Sc2ZnO4 (R3m), neutral scandium vacancy (6-fold site), relative to the pure elements, supercell of 28 atoms | r²SCAN | formation energy: 13.5 eV
Ti8CO4 (P-4m2), neutral Ti interstitial, 26-atom cell, from the pure elements | r²SCAN | formation energy: 5.5 eV